r2SCAN+rVV10, against HSE06's band edges run on RbLiSe (No. 129), H(i) defect finished: deepest defect level measured from the nearest band edge = 1.48 eV, donor ionization energy ΔED from the conduction band edge = 1.48 eV, acceptor level of interstitial hydrogen above the valence-band maximum = 1.89 eV
r2SCAN+U run on Ba2NiCoO6 (No. 12) finished: mean atomic volume = 13.3 A^3/atom